A C atom (in a molecule with no bond to the surface; bonded to 3 H and C) of intact adsorbed EtOH on hydroxylated α-Al2O3(0001), with 15.3 bridging OH per nm² (coverage 0.73 per nm²) was studied in HSE06 ΔSCF on r2SCAN+rVV10 geometries (remark: not checked against measurements), where its core-level C 1s binding-energy shift (relative to C bonded to 3 H and C in gaseous EtOH) equals -0.97 eV.
A C atom (in C3H9AlNO; bonded to 3 H and C; one of 2 alike) of the adsorbed product of the step O-AlMe(OiPr)* + NH3 → O-Al(NH2)(OiPr)* + CH4 (earlier: AlMe2(OiPr) monomer binds at O-H and loses Me as CH4) on (101)-oriented α-cristobalite SiO<sub>2</sub> with a single-silanol surface concentration of 4.9 × 10¹⁴ cm⁻² (coverage 0.61 per nm²) was studied in PBEsol ΔSCF on r2SCAN+rVV10 geometries (remark: not checked against measurements; the product may have lower forms), where its core-level C 1s binding-energy shift (relative to C bonded to 3 H and C in gaseous AlMe2(OiPr)) equals -0.28 eV.